First-principles data

When Sc3Rh4 (R-3) is calculated with r2SCAN, the DOS at EF is 0.56 per eV per atom.
We ran r2SCAN on TaCoCuAl (F-43m) and found that its optical reflectivity R at 450 nm is 45 %, its optical reflectivity R at 550 nm is 55 %, its optical reflectivity R at 633 nm is 55 % and its optical reflectivity R at 650 nm is 54 %.
When SrAgIn (Pnma) is calculated with r2SCAN, the nearest-neighbour Ag–In distance is 2.91 Å and the nearest-neighbour Sr–Ag distance is 3.30 Å.
We ran r²SCAN+rVV10 on RbAgHg2Br6 (C2/c) and found that its Rb 4p electron count per atom (filled states) is 6.0, its VBM-referenced center of mass of the occupied Rb 4p partial DOS is -9.46 eV, its Ag 4d electron count per atom (filled states) is 9.9, its VBM-referenced center of mass of the occupied Ag 4d partial DOS is -2.07 eV, its Hg 5d electron count per atom (filled states) is 10 and its VBM-referenced center of mass of the occupied Hg 5d partial DOS is -6.01 eV.
When V2Pd2Pt (Cmmm) is calculated with r2SCAN, the size of the spin moment per vanadium atom with spin-orbit interaction included is 1.24 μ_B.
We ran r²SCAN+rVV10 on Cs6UO6 (R-3) and found that its mean atoms-in-molecules (AIM) basin volume for Cs is 34.1 Å3, its mean atoms-in-molecules (AIM) basin volume for U is 14.5 Å3 and its mean atoms-in-molecules (AIM) basin volume for O is 16.0 Å3.
When MgHfTi (Cmcm) is calculated with r2SCAN, the L* is 83, the CIE 1976 a* coordinate is 0.00, the CIELAB b* (+ yellow, − blue) is 4 and the C* (CIELAB color) is 4.
When SrRhPdBi2 (P21/m) is calculated with r²SCAN+rVV10, the mean atoms-in-molecules (AIM) basin volume for Sr is 20.0 Å3, the mean atoms-in-molecules (AIM) basin volume for Rh is 23.8 Å3, the mean atoms-in-molecules (AIM) basin volume for Pd is 22.8 Å3 and the mean atoms-in-molecules (AIM) basin volume for Bi is 27.7 Å3.
We ran r2SCAN on RbBe2InF8 (C2/m) and found that its me*[010] is 0.76 mₑ, its electron effective mass me* along the a direction is 0.84 mₑ and its conduction-band effective mass normal to the (001) plane is 1.4 mₑ.
We ran r2SCAN on Sc4NiAg3 (P4/mmm) and found that its volume-normalized absorption cross section of a small nanosphere in water (400–700 nm) is 25 μm²/μm³ and its volume-normalized absorption cross section of a small nanosphere in water (700–1350 nm) is 10 μm²/μm³.
When Ba2MgIr4Ge4 (Cmcm) is calculated with r2SCAN, the C44 is 35.7 GPa, the C55 is 43.2 GPa and the C66 is 49.0 GPa.
When C14H24N6Rb2 (P-1) is calculated with r²SCAN+rVV10, the compression modulus is 16 GPa.
When Ir2MnGa (Fm-3m) is calculated with r2SCAN, the Ir 5d electron count per atom (filled states) is 8.1, the Ir 5d-band center vs. EF (occupied states) is -3.29 eV, the Mn 3d electron count per atom (filled states) is 5.5, the Mn 3d-band center vs. EF (occupied states) is -3.08 eV, the Ga 4s electron count per atom (filled states) is 1.2 and the Ga 4s-band center vs. EF (occupied states) is -8.07 eV.
We ran r2SCAN on Y2Rh12As7 (P-3) and found that its ρ × λ (worst axis) is 33.1 ×10⁻¹⁶ Ω m².
When Na2Sr3NpO6 (C2/m) is calculated with r2SCAN, the size of the spin moment per neptunium atom with spin-orbit interaction included is 2.49 μ_B.
We ran r²SCAN+rVV10 on TaOI2Br (C2/m) and found that its distance to the convex hull is 7 meV/atom, its cohesive energy Ec is 4.50 eV/atom, its ρ is 6.04 g/cm^3 and its formation energy with SOC is -1.380 eV/atom.
We ran r2SCAN on PdAu8Al2 (C2/m) and found that its formation enthalpy is -0.2 eV/atom.
We ran r2SCAN on LaAgAl2 (R-3m) and found that its Bader partial charge averaged over La sites is 1.25 e, its Bader partial charge averaged over Ag sites is -1.28 e and its Bader partial charge averaged over Al sites is 0.01 e.
When nickel trifluoride (C2/m) is calculated with r²SCAN+U+rVV10, the Bader partial charge averaged over Ni sites is 1.73 e and the Bader partial charge averaged over F sites is -0.58 e.
We ran r²SCAN+rVV10 shifted to the HSE06 gap on LaInBr4 (R-3m) and found that its photon energy at which the direct absorption coefficient reaches 1 μm⁻¹ is 3.66 eV, its calculated E_onset − Eg is 0.06 eV, its photon energy at which the direct absorption coefficient reaches 10 μm⁻¹ is 4.11 eV, its α_dir(589 nm) is 0.00 per μm and its η_max of an ideal 0.5 μm thick solar cell (direct transitions only) is 0.7 %.
We ran r2SCAN on lithium dysprosium double tungstate (P2/c) and found that its Dy 5d electron count per atom (filled states) is 1.1, its VBM-referenced center of mass of the occupied Dy 5d partial DOS is -2.93 eV, its W 5d electron count per atom (filled states) is 3.0, its VBM-referenced center of mass of the occupied W 5d partial DOS is -3.87 eV, its O 2p electron count per atom (filled states) is 4.8 and its VBM-referenced center of mass of the occupied O 2p partial DOS is -2.13 eV.
When C6H4INS2 (P212121) is calculated with r²SCAN+rVV10, the mean atoms-in-molecules (AIM) basin volume for C is 10.8 Å3, the mean atoms-in-molecules (AIM) basin volume for H is 6.4 Å3, the mean atoms-in-molecules (AIM) basin volume for N is 16.9 Å3, the mean atoms-in-molecules (AIM) basin volume for S is 20.1 Å3 and the mean atoms-in-molecules (AIM) basin volume for I is 48.5 Å3.
We ran r²SCAN+rVV10 on TeSe (P212121) and found that its compression modulus is 10 GPa.
When Ag5Co2F12 (C2/m) is calculated with r²SCAN+U, the separation of the two highest valence bands in the VBM spin channel is 0.19 eV.